With DFT (r2SCAN), we obtain for RbEr2Cu3S5 (space group Cmcm) a Cu rms displacement from equilibrium along a, ⟨u_a²⟩^(1/2), at 298 K of 0.109 Å, an rms displacement of Cu along the b axis at 298 K of 0.122 Å, a square root of the c-axis mean-square displacement (MSD) of Cu at 298 K of 0.177 Å, a S rms displacement from equilibrium along a, ⟨u_a²⟩^(1/2), at 298 K of 0.085 Å, an rms displacement of S along the b axis at 298 K of 0.087 Å and a square root of the c-axis mean-square displacement (MSD) of S at 298 K of 0.089 Å.

Calculations on BaMo2(P2O7)2 (space group C2/c) with r2SCAN+U yield a Ba rms displacement from equilibrium along a, ⟨u_a²⟩^(1/2), at 298 K of 0.085 Å, an rms displacement of Ba along the b axis at 298 K of 0.115 Å, a square root of the c-axis mean-square displacement (MSD) of Ba at 298 K of 0.199 Å, a Mo rms displacement from equilibrium along a, ⟨u_a²⟩^(1/2), at 298 K of 0.064 Å, an rms displacement of Mo along the b axis at 298 K of 0.067 Å and a square root of the c-axis mean-square displacement (MSD) of Mo at 298 K of 0.069 Å.

With DFT (r2SCAN), we obtain for Mg2AlCr3S8 (space group R-3m) a square root of the c-axis mean-square displacement (MSD) of Mg at 298 K of 0.090 Å, a Mg RMS displacement ⊥ c at 298 K of 0.092 Å, a square root of the c-axis mean-square displacement (MSD) of Al at 298 K of 0.080 Å, an Al RMS displacement ⊥ c at 298 K of 0.090 Å, a square root of the c-axis mean-square displacement (MSD) of Cr at 298 K of 0.076 Å and a Cr RMS displacement ⊥ c at 298 K of 0.077 Å.

Calculations on Ru3Al2B2 (space group Cmmm) with DFT (r2SCAN) yield a Ru rms displacement from equilibrium along a, ⟨u_a²⟩^(1/2), at 298 K of 0.072 Å, an rms displacement of Ru along the b axis at 298 K of 0.059 Å, a square root of the c-axis mean-square displacement (MSD) of Ru at 298 K of 0.054 Å, an Al rms displacement from equilibrium along a, ⟨u_a²⟩^(1/2), at 298 K of 0.066 Å, an rms displacement of Al along the b axis at 298 K of 0.064 Å and a square root of the c-axis mean-square displacement (MSD) of Al at 298 K of 0.065 Å.

With r2SCAN+U, we obtain for Mg14NiCoO16 (space group Pmmm) a Mg rms displacement from equilibrium along a, ⟨u_a²⟩^(1/2), at 298 K of 0.063 Å, an rms displacement of Mg along the b axis at 298 K of 0.063 Å, a square root of the c-axis mean-square displacement (MSD) of Mg at 298 K of 0.063 Å, a Ni rms displacement from equilibrium along a, ⟨u_a²⟩^(1/2), at 298 K of 0.058 Å, an rms displacement of Ni along the b axis at 298 K of 0.057 Å and a square root of the c-axis mean-square displacement (MSD) of Ni at 298 K of 0.059 Å.

With r2SCAN+rVV10, we obtain for Ba2YScS5 (space group Cmc21) a Ba rms displacement from equilibrium along a, ⟨u_a²⟩^(1/2), at 298 K of 0.094 Å, an rms displacement of Ba along the b axis at 298 K of 0.092 Å, a square root of the c-axis mean-square displacement (MSD) of Ba at 298 K of 0.108 Å, an Y rms displacement from equilibrium along a, ⟨u_a²⟩^(1/2), at 298 K of 0.085 Å, an rms displacement of Y along the b axis at 298 K of 0.082 Å and a square root of the c-axis mean-square displacement (MSD) of Y at 298 K of 0.092 Å.

With DFT (r2SCAN), we obtain for Gd2VO4(AsO4) (space group I-4m2) a square root of the c-axis mean-square displacement (MSD) of Gd at 298 K of 0.064 Å, a Gd RMS displacement ⊥ c at 298 K of 0.072 Å, a square root of the c-axis mean-square displacement (MSD) of V at 298 K of 0.060 Å, a V RMS displacement ⊥ c at 298 K of 0.071 Å, a square root of the c-axis mean-square displacement (MSD) of As at 298 K of 0.060 Å and an As RMS displacement ⊥ c at 298 K of 0.071 Å.

Calculations on ScRhF6 (space group R-3) with DFT (r2SCAN) yield a square root of the c-axis mean-square displacement (MSD) of Sc at 298 K of 0.074 Å, a Sc RMS displacement ⊥ c at 298 K of 0.079 Å, a square root of the c-axis mean-square displacement (MSD) of Rh at 298 K of 0.067 Å, a Rh RMS displacement ⊥ c at 298 K of 0.072 Å, a square root of the c-axis mean-square displacement (MSD) of F at 298 K of 0.113 Å and a F RMS displacement ⊥ c at 298 K of 0.108 Å.